wurtzite AlN alloyed with Y at 16.7% of the cation sites ((0001) layer biaxially strained by -2%, one Al$_{40}$Y$_{8}$N$_{48}$ quasirandom cell, no configurational averaging) was studied in r2SCAN+rVV10 (remark: not checked against measurements), where its ε$_{11}$^S (static, ⊥ c) equals 8.98 and its static relative permittivity ε$_{r}$ along c at constant strain equals 10.79.
SiCl$_{4}$ adsorbed on hydroxylated monoclinic ZrO$_{2}$(001) with 7.5 × 10¹⁴ bridging OH per cm² (intact molecule, surface coverage 0.93 nm^-2) was studied in r2SCAN+rVV10, where its deformation energy of the surface equals 1.52 eV, its adsorbate distortion energy equals 3.10 eV, its interaction energy (E$_{int}$) of the distorted fragments, adsorbate and surface equals -6.27 eV, its nonlocal dispersion contribution to the adsorption energy equals -0.56 eV, its change in zero-point energy upon adsorption equals 0.03 eV and its ω$_{max}$ of the adsorbate (harmonic) equals 888 cm^-1.